Task: estimate the r2SCAN + spin-orbit coupling + Boltzmann transport with a constant mean free path result for LuCd3 (space group Cmcm) (r2SCAN structure, axes c < a < b) (remark: not checked against measurements).
Answer: transverse orbital magnetoresistance Δρ/ρ (averaged over three axes, with field times mean free path at 100 T nm) 2.5 %, transverse orbital magnetoresistance Δρ/ρ (averaged over three axes, with field times mean free path at 1000 T nm) 51 %, longitudinal orbital magnetoresistance Δρ/ρ (averaged over three axes, with field times mean free path at 100 T nm) 0.86 % and longitudinal orbital magnetoresistance Δρ/ρ (averaged over three axes, with field times mean free path at 1000 T nm) 16 %

Q: What does r2SCAN give for the H–B complex (H_i–B_Si) in beta-Si3N4 (N↑ − N↓ equivalent to 1 μB at q = -1 and 0 μB at q = -2, higher-lying local minimum at q = -2) (remark: one charge is never the lowest (negative U); it has rearranged away from the named sites; the pair isn't bound at some charges)?
A: The mass-weighted displacement ΔQ between the charge states (-1/-2) is 2.95 amu^½ Å and the largest displacement of an atom between the charge states (-1/-2) is 0.85 Å.

Task: estimate the HSE06 on r2SCAN geometries result for an O atom (bonded to 2 In, 1 Ga and 1 Zn; 3.95 Å from the defect) at interstitial H (charge -1; as H on metal; nearest metals Zn at 1.7 Å, In at 1.8 Å, Zn at 2.6 Å, Ga at 3.2 Å and Zn at 3.2 Å) in amorphous indium gallium zinc oxide with an atomic ratio of In:Ga:Zn = 1:1:4 (remark: such values missed their lab check; a learned potential made the glass; usually not the lowest form at this charge).
Answer: quadrupole coupling C_Q of ¹⁷O -2.28 MHz

Task: estimate the HSE06 result for O2 as a molecular interstitial in an amorphous oxide with cation composition In:Ga = 1:1 (EF = E_CBM, with respect to O2(g)) (remark: a learned potential made the glass; not checked against measurements, and a related check on crystals missed; without dispersion).
Answer: standard deviation over sites beside voids of the formation energy (charge 0) 0.42 eV, standard deviation over sites beside voids of the formation energy (charge -1) 0.27 eV and standard deviation over sites beside voids of the formation energy (charge -2) 0.54 eV

Task: estimate the PBE0-D3(BJ) on r2SCAN+rVV10 geometries result for the reaction P-O + HF → P-F + H-O of one molecule with one P-O bond in borophosphosilicate glass with three B and two P to 14 Si (modelled as Si28B6P4O75) (at one 1.56 Å bond picked as typical, with the attacked P bonded to 4 O, and the leaving O to 1 P and 1 Si at an angle of 151° to the bond) (remark: the glass is a bond-switching model).
Answer: calculated gap of the cell at Γ (before the molecule comes) 7.81 eV, calculated gap of the cell at Γ (with the molecule beside it, before it reacts) 7.81 eV and calculated gap of the cell at Γ (in the product) 7.80 eV

Q: What does r2SCAN+rVV10//rev-vdW-DF2 give for Ru(CO)2* → Ru(CO)* + CO* on Ru(0001) precovered with 11.8 O atoms/nm² (surface cell area 1.02 nm²) (remark: the same calculation in rev-vdW-DF2 missed its lab check on clean surfaces' barriers; the barrier may be too high, as the path starts above the reactants' lowest state; the saddle has no imaginary mode on a rigid slab; the barrier may be too low, as DFT didn't follow the whole path)?
A: The activation barrier from the adsorbed reactant is 0.79 eV, the reverse activation barrier from the separately adsorbed products is 0.81 eV and the energy of the transition state less that on the clean surface, both relative to the gas is 1.70 eV.

Task: estimate the CCSD(T)//PBE0-D3(BJ) result for the gas-phase reaction Zr(NH2)(NMe2)3 → Zr(NMe2)3 + NH2 (remark: not checked against measurements).
Answer: bond dissociation enthalpy at 298 K 413.8 kJ/mol

Q: What does PBEsol give for the gallium monovacancy (V_Ga) in zinc blende GaAs (space group F-43m, No. 216) (in the q = -3 charge state) (remark: from a small supercell, whose images affect the defect strongly; a lower structure may have been missed; this charge state may not be the stable one)?
A: The distance from the vacant site to As (the 4 nearest As) is 2.13 Å.

Q: What does ωB97M-V//ωB97X-D3(BJ) give for the gas-phase dissociation ReO3Me → ReO3 + CH3 (remark: not checked against measurements)?
A: The bond dissociation energy at 0 K is 3.45 eV.

Task: estimate the r2SCAN result for wurtzite Al0.75Sc0.25N with Gd on 4.17% of the cation sites (stress-free, one quasi-random Al34Sc12Gd2N48 cell) (remark: the same calculation in r2SCAN+rVV10 missed its lab check).
Answer: electromechanical coupling kt² 14.1 %

Q: What does HSE06 give for the vacancy–P complex (V_Si–P_Ge) in zinc blende SiGe (space group F-43m, No. 216) (an ordered alloy, charge 0, spin 1/2, about Cs symmetry, nucleus: Ge with 3 Si at 2.40 Å, with the most spin) (remark: the isotropic part lacks core polarization)?
A: The principal ⁷³Ge hyperfine value (smallest in size) is -150 MHz, the principal ⁷³Ge hyperfine value (middle in size) is -150 MHz and the principal ⁷³Ge hyperfine value (largest in size) is -213 MHz.

Q: What does ωB97M-V//ωB97X-D3(BJ) give for the initial complex of WCl6 with AlI3 on the gas-phase ligand-exchange pathway to WCl5I + AlClI2 (multiplicity: singlet) (remark: not checked against measurements)?
A: The enthalpy at 298 K relative to the separated reactants is -46.7 kJ/mol.

Task: estimate the HSE06 result for V_O + 2H defect complex in low-density amorphous InGaZnO4 (5.53 g cm⁻³) (site-averaged) (remark: a learned potential made the glass; not checked against measurements).
Answer: reaction energy per H of filling the vacancy from H2 gas (negative if favourable) (charge 0 when empty and 0 when filled, Fermi level at the conduction band minimum) 0.15 eV and reaction energy per H of filling the vacancy from H2 gas (negative if favourable) (charge +2 when empty and 0 when filled, Fermi level at the conduction band minimum) 0.08 eV

Task: estimate the RPBE result for ZrSi (space group Cmcm, No. 63) (remark: not checked against measurements).
Answer: Schottky defect formation energy per formula unit (defects far apart) 4.20 eV, antisite pair formation energy (defects far apart) 7.77 eV, Zr Frenkel pair formation energy (defects far apart) 10.82 eV and Si Frenkel pair formation energy (defects far apart) 6.45 eV

Q: What does rev-vdW-DF2 give for Rh(C2H4)2(acac) adsorbed on Rh(111) precovered with 15.9 Si per nm² (1.57 nm² cell, acac: acetylacetonate) (remark: this method missed its lab check on clean surfaces; it may split as it lands; it binds differently on the clean surface)?
A: The change in adsorption energy from the clean surface (positive if weaker) is 1.46 eV.

Q: What does RPBE//r2SCAN+rVV10 give for the etch step CF4(g) → CF3 (on 1 Ge) + F (on 1 Ge) (CF4 breaking its C-F bond) on bare Ge(100), with buckled dimers (p(2×2)) (1.28 nm² cell) (remark: not checked against measurements)?
A: The adsorption energy before reaction (negative if bound) is 0.19 eV and the reaction energy (from the separated reactants to the product) is -0.87 eV.